First-principles data

We ran hybrid DFT (HSE06) on H substituting for S (H(S)) in molybdenite (MoS2) (P63/mmc, #194) (remark: this charge state isn't settled) and found that its nearest-neighbour H–Mo distance, charge state -2 is 1.98 Å and its magnitude of the H displacement from its lattice site for defect charge -2 is 0.66 Å. We ran DD-RSH-CAM on H substituting for Si (H(Si)) in β-MoSi2 (remark: this charge state isn't settled) and found that its nearest-neighbour H–Mo distance, charge state -3 is 1.88 Å and its magnitude of the H displacement from its lattice site for defect charge -3 is 1.10 Å.